Simulation summary

At the DFT-PBE level, Y7As3 (space group P6_3mc, #186) shows a formation energy of -0.9 eV/atom.
According to hybrid DFT (HSE06), SrAgAs (space group P6_3/mmc, #194) has a formation energy of -0.9 eV/atom.
According to r2SCAN+rVV10, NbSe2ICl (space group P-1) has a formation energy of -0.9 eV/atom.
At the DFT (r2SCAN) level, BaLa(BO3)(CO3) (space group P2_1/m, #11) shows a formation energy of -2.9 eV/atom.